Simulation summary

crystal	symmetry	method	incompressibility [GPa]
YRuCu	Imma	PET-OMat-S (machine-learned potential)	123
Mg2LiCuV2O8	Amm2	PBEsol	115
BaCuGaSr	R3m, #160	PBEsol	17
HgPb3Se3Te	R3m, #160	PBEsol	25